Relaxed structures from a DFT study of interstitial Ge at the Lomer edge dislocation in Si (Fd-3m)

They can include metastable forms and reference structures, such as a clean host or a free molecule. Learned potentials proposed many of the starting structures, and made any amorphous part.

The defect in the dipole's cell (GeSi560, charge +2), relaxed in r2SCAN:
561
Lattice="19.118 -19.3038 -1.9265 19.1181 19.3038 1.9234 0 0 15.3992" pbc="T T T"
Si 19.214 -17.248 -0.001
Si 21.224 -15.861 -0.002
Si 17.395 -15.846 -0.001
Si 15.893 -11.693 -0.003
Si 19.63 -11.741 -0.003
Si 23.474 -11.722 0.002
Si 12.127 -11.57 -0.004
Si 25.453 -10.353 0.005
Si 10.199 -10.299 -0.004
Si 14.052 -10.302 -0.004
Si 17.78 -10.326 -0.005
Si 21.55 -10.343 -0.004
Si 8.274 -6.474 -0.003
Si 12.111 -6.476 -0.004
Si 15.818 -6.312 -0.006
Si 19.521 -6.192 -0.007
Si 23.39 -6.158 -0.004
Si 27.35 -6.018 0.013
Si 31.275 -6.022 0.018
Si 10.194 -5.235 -0.002
Si 6.494 -5.021 -0.001
Si 13.895 -5.021 -0.004
Si 17.572 -4.811 -0.006
Si 21.386 -4.8 -0.007
Si 25.28 -4.729 -0.002
Si 33.345 -4.739 0.01
Si 9.001 -1.239 -0.002
Si 11.379 -1.24 -0.002
Si 5.419 -0.76 0
Si 14.959 -0.759 -0.005
Si 1.554 -0.706 0.001
Si 18.825 -0.702 -0.008
Si 22.697 -0.659 -0.013
Si 35.918 -0.668 0.001
Si 31.973 -0.553 0.011
Si 26.618 -0.525 -0.027
Si 29.301 -4.547 0.052
Si 24 2.188 1.834
Si 18.871 -18.589 1.923
Si 17.586 -14.491 1.924
Si 21.403 -14.492 1.924
Si 19.534 -13.108 1.923
Si 23.4 -13.127 1.925
Si 15.822 -13.007 1.922
Si 10.195 -9.02 1.92
Si 14.048 -9.018 1.92
Si 17.779 -8.988 1.919
Si 21.548 -8.954 1.92
Si 25.457 -8.917 1.932
Si 29.322 -8.916 1.933
Si 8.267 -7.749 1.921
Si 12.128 -7.75 1.921
Si 15.892 -7.625 1.92
Si 19.622 -7.562 1.918
Si 23.464 -7.566 1.918
Si 27.387 -7.459 1.942
Si 10.191 -3.991 1.922
Si 6.588 -3.72 1.924
Si 13.792 -3.721 1.92
Si 17.365 -3.455 1.918
Si 21.187 -3.428 1.916
Si 25.125 -3.328 1.919
Si 33.485 -3.341 1.932
Si 8.505 -2.473 1.923
Si 11.876 -2.472 1.923
Si 4.995 -2.091 1.925
Si 15.385 -2.089 1.921
Si 19.176 -2.042 1.918
Si 23.023 -2.005 1.918
Si 35.589 -2.019 1.927
Si 31.584 -1.893 1.944
Si 26.975 -1.84 1.922
Si 7.943 1.904 1.925
Si 12.433 1.903 1.923
Si 3.949 2.028 1.925
Si 16.423 2.029 1.919
Si 20.274 2.063 1.912
Si 34.534 2.09 1.927
Si 30.99 2.438 1.934
Si 27.61 2.464 1.918
Si 10.187 3.122 1.925
Si 6.049 3.353 1.926
Si 14.327 3.351 1.924
Si 18.27 3.441 1.921
Si 22.049 3.523 1.882
Si 25.691 3.719 1.912
Si 32.913 3.694 1.927
Si 29.31 3.969 1.929
Si 8.259 7.496 1.928
Si 12.13 7.492 1.928
Si 16.041 7.566 1.92
Si 19.874 7.569 1.916
Si 23.612 7.62 1.915
Si 27.382 7.738 1.916
Si 10.195 8.94 1.931
Si 14.067 8.928 1.921
Si 17.956 8.958 1.92
Si 21.727 8.982 1.919
Si 25.462 9.005 1.918
Si 23.688 12.993 1.922
Si 16.12 13.139 1.93
Si 19.986 13.11 1.925
Si 18.122 14.498 1.928
Si 21.936 14.49 1.924
Si 29.297 -3.044 2.011
Si 26.354 -0.361 3.74
Si 21.224 -15.862 3.849
Si 15.893 -11.693 3.846
Si 19.631 -11.74 3.848
Si 23.473 -11.725 3.85
Si 12.127 -11.569 3.846
Si 10.198 -10.299 3.846
Si 14.052 -10.301 3.846
Si 17.781 -10.325 3.845
Si 21.551 -10.342 3.847
Si 8.278 -6.476 3.846
Si 12.113 -6.476 3.846
Si 15.817 -6.312 3.844
Si 19.519 -6.194 3.842
Si 23.389 -6.167 3.84
Si 31.365 -6.087 3.837
Si 10.197 -5.235 3.847
Si 6.5 -5.021 3.848
Si 13.895 -5.02 3.845
Si 17.569 -4.81 3.844
Si 21.381 -4.799 3.841
Si 25.276 -4.735 3.839
Si 9.001 -1.24 3.848
Si 11.378 -1.241 3.848
Si 5.426 -0.758 3.849
Si 14.947 -0.759 3.845
Si 1.567 -0.705 3.849
Si 18.798 -0.7 3.839
Si 35.942 -0.666 3.848
Si 22.644 -0.646 3.83
Si 7.551 0.555 3.85
Si 12.825 0.555 3.849
Si 3.618 0.676 3.85
Si 16.753 0.679 3.845
Si 20.609 0.723 3.84
Si 24.337 0.92 3.756
Si 14.208 4.747 3.85
Si 18.097 4.812 3.846
Si 21.9 4.837 3.836
Si 25.601 5.019 3.837
Si 33.014 5.003 3.846
Si 29.312 5.226 3.844
Si 16.103 6.171 3.849
Si 19.958 6.21 3.844
Si 23.678 6.31 3.842
Si 27.393 6.465 3.841
Si 31.235 6.46 3.844
Si 17.97 10.344 3.845
Si 21.734 10.316 3.845
Si 25.462 10.288 3.843
Si 14.084 10.351 3.844
Si 16.058 11.725 3.845
Si 19.893 11.739 3.847
Si 23.621 11.679 3.846
Si 12.168 11.796 3.841
Si 22.133 15.847 3.849
Si 20.323 17.256 3.849
Si 19.214 -17.248 3.851
Si 17.396 -15.846 3.85
Si 25.451 -10.358 3.852
Si 27.376 -6.018 3.885
Si 29.428 -4.652 3.865
Si 33.408 -4.748 3.851
Si 32.004 -0.566 3.872
Si 34.121 0.76 3.854
Si 28.074 1.217 3.854
Si 30.487 1.193 3.866
Si 10.191 4.582 3.851
Si 6.174 4.75 3.851
Si 8.232 6.048 3.853
Si 12.151 6.045 3.852
Si 18.312 15.869 3.851
Ge 28.734 -1.843 4.648
Si 26.547 -1.658 5.658
Si 18.875 -18.589 5.78
Si 17.587 -14.491 5.775
Si 21.403 -14.492 5.775
Si 19.534 -13.108 5.773
Si 23.4 -13.127 5.775
Si 15.823 -13.007 5.771
Si 10.196 -9.019 5.77
Si 14.049 -9.017 5.771
Si 17.78 -8.987 5.77
Si 21.55 -8.951 5.771
Si 25.45 -8.926 5.779
Si 29.326 -8.922 5.781
Si 8.268 -7.748 5.772
Si 12.129 -7.749 5.772
Si 15.893 -7.624 5.77
Si 19.623 -7.56 5.769
Si 23.468 -7.562 5.77
Si 27.383 -7.484 5.786
Si 10.194 -3.993 5.773
Si 6.602 -3.723 5.774
Si 13.786 -3.723 5.771
Si 17.344 -3.457 5.769
Si 21.132 -3.431 5.763
Si 24.981 -3.358 5.751
Si 33.716 -3.389 5.788
Si 8.514 -2.473 5.774
Si 11.875 -2.471 5.773
Si 5.017 -2.09 5.776
Si 15.374 -2.088 5.771
Si 19.144 -2.04 5.767
Si 22.949 -2.009 5.758
Si 31.896 -1.973 5.802
Si 35.715 -2.025 5.778
Si 7.944 1.904 5.776
Si 12.434 1.903 5.775
Si 3.95 2.028 5.776
Si 16.426 2.029 5.772
Si 20.277 2.063 5.768
Si 24.041 2.144 5.76
Si 34.534 2.093 5.777
Si 27.609 2.476 5.766
Si 30.988 2.454 5.771
Si 10.189 3.122 5.776
Si 6.05 3.353 5.776
Si 14.329 3.351 5.775
Si 18.271 3.444 5.772
Si 22.077 3.493 5.769
Si 25.689 3.722 5.764
Si 32.916 3.699 5.77
Si 29.308 3.981 5.767
Si 8.26 7.495 5.779
Si 12.133 7.49 5.778
Si 16.04 7.57 5.776
Si 19.873 7.571 5.771
Si 23.612 7.619 5.769
Si 27.381 7.737 5.767
Si 10.199 8.935 5.78
Si 14.065 8.933 5.779
Si 17.956 8.962 5.774
Si 21.727 8.983 5.772
Si 25.461 9.006 5.77
Si 23.696 12.991 5.771
Si 16.157 13.12 5.769
Si 20.005 13.104 5.771
Si 18.149 14.495 5.775
Si 21.949 14.491 5.774
Si 29.949 -3.395 5.89
Si 19.217 -17.248 7.704
Si 21.226 -15.861 7.701
Si 17.4 -15.845 7.702
Si 15.894 -11.693 7.695
Si 19.631 -11.74 7.698
Si 23.472 -11.726 7.701
Si 12.128 -11.57 7.695
Si 25.451 -10.36 7.703
Si 10.2 -10.299 7.696
Si 14.052 -10.302 7.696
Si 17.781 -10.325 7.695
Si 21.551 -10.342 7.697
Si 8.279 -6.475 7.698
Si 12.113 -6.476 7.697
Si 15.818 -6.313 7.696
Si 19.521 -6.193 7.695
Si 23.394 -6.158 7.693
Si 27.365 -6.023 7.694
Si 10.198 -5.235 7.699
Si 6.5 -5.02 7.7
Si 13.895 -5.02 7.697
Si 17.57 -4.81 7.695
Si 21.383 -4.797 7.69
Si 33.399 -4.757 7.718
Si 25.284 -4.723 7.686
Si 9.003 -1.239 7.699
Si 11.381 -1.241 7.7
Si 5.428 -0.758 7.702
Si 14.954 -0.758 7.698
Si 1.57 -0.705 7.705
Si 18.815 -0.7 7.696
Si 22.68 -0.657 7.692
Si 35.949 -0.667 7.707
Si 32.027 -0.565 7.713
Si 26.551 -0.481 7.69
Si 7.553 0.555 7.701
Si 12.83 0.555 7.7
Si 3.62 0.676 7.703
Si 16.764 0.677 7.698
Si 20.632 0.72 7.693
Si 24.46 0.816 7.697
Si 34.133 0.762 7.707
Si 28.11 1.225 7.675
Si 30.503 1.186 7.674
Si 10.192 4.582 7.702
Si 6.175 4.75 7.702
Si 14.21 4.747 7.701
Si 18.099 4.811 7.699
Si 21.902 4.835 7.696
Si 25.604 5.017 7.692
Si 33.015 5.003 7.693
Si 29.312 5.224 7.692
Si 8.233 6.047 7.703
Si 12.153 6.044 7.704
Si 16.105 6.17 7.702
Si 19.961 6.208 7.698
Si 23.68 6.308 7.695
Si 27.395 6.464 7.693
Si 31.236 6.46 7.694
Si 17.968 10.348 7.701
Si 21.733 10.318 7.698
Si 25.462 10.289 7.695
Si 14.078 10.362 7.707
Si 16.056 11.733 7.705
Si 19.892 11.742 7.7
Si 23.621 11.681 7.698
Si 12.157 11.81 7.718
Si 22.169 15.843 7.7
Si 18.401 15.854 7.703
Si 20.373 17.255 7.701
Si 31.347 -6.091 7.751
Si 29.404 -4.659 7.796
Si 18.859 -18.592 9.627
Si 17.588 -14.49 9.626
Si 21.403 -14.492 9.625
Si 19.535 -13.107 9.624
Si 23.4 -13.127 9.626
Si 15.822 -13.009 9.619
Si 10.197 -9.02 9.621
Si 14.048 -9.019 9.622
Si 17.779 -8.989 9.621
Si 21.551 -8.95 9.621
Si 25.454 -8.92 9.625
Si 29.322 -8.919 9.631
Si 8.269 -7.748 9.623
Si 12.129 -7.75 9.622
Si 15.892 -7.626 9.622
Si 19.623 -7.562 9.62
Si 23.467 -7.561 9.619
Si 27.384 -7.467 9.627
Si 10.193 -3.991 9.623
Si 6.591 -3.72 9.625
Si 13.795 -3.721 9.621
Si 17.371 -3.454 9.619
Si 21.199 -3.429 9.616
Si 25.15 -3.335 9.613
Si 33.494 -3.349 9.634
Si 29.332 -3.105 9.637
Si 8.508 -2.472 9.624
Si 11.879 -2.472 9.624
Si 4.997 -2.09 9.626
Si 15.39 -2.089 9.621
Si 19.186 -2.044 9.618
Si 23.043 -2.011 9.613
Si 35.593 -2.02 9.629
Si 27.041 -1.887 9.578
Si 31.596 -1.905 9.635
Si 7.945 1.904 9.627
Si 12.437 1.903 9.625
Si 3.951 2.028 9.628
Si 16.432 2.027 9.624
Si 20.288 2.058 9.619
Si 24.064 2.125 9.621
Si 34.54 2.093 9.63
Si 31 2.436 9.602
Si 27.625 2.457 9.607
Si 10.19 3.122 9.627
Si 6.051 3.353 9.627
Si 14.332 3.351 9.626
Si 18.279 3.44 9.623
Si 22.093 3.482 9.622
Si 25.705 3.711 9.612
Si 32.918 3.695 9.613
Si 29.32 3.967 9.609
Si 8.26 7.494 9.629
Si 12.133 7.489 9.63
Si 16.041 7.57 9.628
Si 19.873 7.571 9.623
Si 23.613 7.62 9.619
Si 27.383 7.738 9.617
Si 10.199 8.934 9.633
Si 14.066 8.932 9.634
Si 17.956 8.962 9.627
Si 21.727 8.983 9.623
Si 25.463 9.006 9.62
Si 23.697 12.991 9.624
Si 16.154 13.12 9.64
Si 20.005 13.104 9.629
Si 18.148 14.495 9.631
Si 21.949 14.491 9.625
Si 21.222 -15.862 11.55
Si 17.393 -15.848 11.549
Si 15.891 -11.697 11.546
Si 19.631 -11.74 11.547
Si 23.473 -11.723 11.549
Si 12.127 -11.576 11.546
Si 10.202 -10.3 11.545
Si 14.05 -10.305 11.547
Si 17.779 -10.328 11.545
Si 21.551 -10.341 11.547
Si 8.275 -6.474 11.547
Si 12.112 -6.475 11.546
Si 15.819 -6.311 11.545
Si 19.523 -6.192 11.543
Si 23.393 -6.159 11.544
Si 10.195 -5.235 11.548
Si 6.495 -5.02 11.549
Si 13.896 -5.021 11.546
Si 17.574 -4.811 11.544
Si 21.389 -4.8 11.541
Si 25.285 -4.732 11.542
Si 9.002 -1.239 11.549
Si 11.381 -1.24 11.549
Si 14.962 -0.76 11.546
Si 18.831 -0.704 11.543
Si 22.708 -0.664 11.539
Si 26.654 -0.548 11.52
Si 12.834 0.553 11.549
Si 16.773 0.674 11.547
Si 20.65 0.714 11.542
Si 24.518 0.772 11.526
Si 28.121 1.233 11.538
Si 30.504 1.225 11.543
Si 18.102 4.81 11.548
Si 21.907 4.832 11.542
Si 25.611 5.013 11.536
Si 33.015 4.999 11.539
Si 29.318 5.214 11.536
Si 19.963 6.207 11.547
Si 23.685 6.305 11.542
Si 27.401 6.459 11.539
Si 31.237 6.457 11.541
Si 21.735 10.318 11.549
Si 25.464 10.289 11.545
Si 23.623 11.68 11.549
Si 19.21 -17.249 11.551
Si 25.451 -10.355 11.551
Si 27.353 -6.022 11.555
Si 31.285 -6.032 11.56
Si 33.35 -4.742 11.559
Si 29.318 -4.561 11.571
Si 5.42 -0.759 11.551
Si 1.555 -0.707 11.553
Si 35.92 -0.669 11.554
Si 31.974 -0.555 11.56
Si 7.549 0.554 11.551
Si 3.612 0.674 11.552
Si 34.106 0.759 11.553
Si 10.192 4.583 11.552
Si 14.211 4.747 11.552
Si 6.175 4.751 11.552
Si 8.233 6.048 11.554
Si 12.153 6.045 11.555
Si 16.106 6.17 11.553
Si 14.086 10.347 11.573
Si 17.968 10.348 11.553
Si 16.057 11.726 11.563
Si 19.893 11.74 11.553
Si 12.173 11.786 11.587
Si 22.135 15.847 11.551
Si 18.316 15.868 11.554
Si 20.325 17.256 11.551
Si 24.085 2.109 13.442
Si 18.858 -18.592 13.475
Si 17.586 -14.492 13.473
Si 21.404 -14.49 13.474
Si 19.534 -13.108 13.472
Si 23.401 -13.125 13.475
Si 15.822 -13.009 13.473
Si 10.195 -9.02 13.469
Si 14.048 -9.018 13.47
Si 17.779 -8.988 13.469
Si 21.55 -8.95 13.471
Si 25.451 -8.921 13.477
Si 29.314 -8.912 13.481
Si 8.267 -7.748 13.472
Si 12.128 -7.75 13.471
Si 15.892 -7.625 13.469
Si 19.623 -7.561 13.468
Si 23.466 -7.56 13.471
Si 27.375 -7.467 13.484
Si 10.192 -3.991 13.473
Si 6.588 -3.719 13.474
Si 13.795 -3.72 13.47
Si 17.373 -3.455 13.468
Si 21.202 -3.43 13.466
Si 25.154 -3.337 13.467
Si 33.473 -3.345 13.483
Si 29.313 -3.105 13.503
Si 8.506 -2.472 13.473
Si 11.878 -2.472 13.473
Si 4.992 -2.092 13.475
Si 15.391 -2.09 13.471
Si 19.188 -2.045 13.468
Si 23.048 -2.014 13.466
Si 35.578 -2.021 13.478
Si 27.046 -1.887 13.46
Si 31.574 -1.9 13.487
Si 7.942 1.903 13.475
Si 12.438 1.902 13.474
Si 3.947 2.027 13.476
Si 16.434 2.026 13.471
Si 20.294 2.055 13.464
Si 34.529 2.091 13.477
Si 27.622 2.466 13.464
Si 30.999 2.457 13.471
Si 10.189 3.121 13.476
Si 14.333 3.349 13.475
Si 6.048 3.352 13.476
Si 18.283 3.437 13.47
Si 22.104 3.471 13.456
Si 25.705 3.717 13.463
Si 32.92 3.705 13.47
Si 29.315 3.978 13.467
Si 8.259 7.496 13.479
Si 12.13 7.492 13.48
Si 16.042 7.566 13.482
Si 19.868 7.579 13.464
Si 23.617 7.619 13.466
Si 27.388 7.733 13.465
Si 10.195 8.939 13.483
Si 14.068 8.925 13.492
Si 17.952 8.965 13.475
Si 21.729 8.982 13.472
Si 25.467 9.003 13.469
Si 23.688 12.994 13.473
Si 16.123 13.136 13.481
Si 19.988 13.11 13.476
Si 18.123 14.498 13.478
Si 21.936 14.491 13.475
Si 7.548 0.554 15.4
Si 12.831 0.553 15.398
Si 3.611 0.674 15.4
Si 16.769 0.675 15.396
Si 20.642 0.717 15.392
Si 24.492 0.794 15.367
Si 34.104 0.76 15.402
Si 28.112 1.235 15.391
Si 30.496 1.223 15.397
Si 10.19 4.582 15.401
Si 14.208 4.747 15.399
Si 6.174 4.751 15.401
Si 18.101 4.807 15.394
Si 21.89 4.851 15.36
Si 25.609 5.019 15.387
Si 33.014 5 15.4
Si 29.315 5.214 15.398
Si 8.232 6.048 15.402
Si 12.149 6.044 15.402
Si 16.108 6.162 15.4
Si 19.953 6.217 15.381
Si 23.682 6.307 15.39
Si 27.4 6.462 15.392
Si 31.235 6.455 15.397
Si 21.729 10.32 15.395
Si 25.46 10.289 15.392
Si 14.061 10.376 15.407
Si 17.959 10.353 15.4
Si 16.043 11.738 15.405
Si 19.885 11.742 15.399
Si 23.618 11.68 15.396
Si 12.134 11.834 15.415
Si 22.129 15.847 15.4
Si 18.304 15.869 15.403
Si 20.317 17.254 15.4
